Computed values

r2SCAN+rVV10 predicts that Ti5As2 in Pnma has a volumetric mass density of 5.73 g/cm³, a signed distance to the hull of all other phases (positive above) of 30 meV/atom, an E_coh of 5.20 eV per atom and a density of states at the Fermi energy of 0.54 per eV per atom.